First-principles data

* low-density non-crystalline InGaZnO4 (mass density 4.75 g/cm³), O atom (bonded to 2 Ga and 2 Zn; 3.44 Å from the defect) at an O vacancy (charge +2; the missing O was bonded to 2 In and 2 Zn; nearest metals Zn at 1.9 Å, Zn at 2.3 Å, In at 2.3 Å, In at 3.0 Å and Zn at 3.3 Å): LAK on r2SCAN geometries (remark: such values missed their lab check; a learned potential made the glass; the structure isn't a minimum in HSE06; includes a lasting rearrangement of the glass) quadrupole coupling C_Q of ¹⁷O 3.05 MHz